First-principles data

rVV10 predicts that C₆F₄Cl₂ [P2₁/c] (remark: without LO-TO splitting) has a maximum zone-center phonon frequency (no LO-TO splitting) of 1584 cm^-1.
rVV10 predicts that NiMnGe [P6₃/mmc] (spins 90° spiral) has a max. atomic spin moment m_s of 2.793 Bohr magnetons.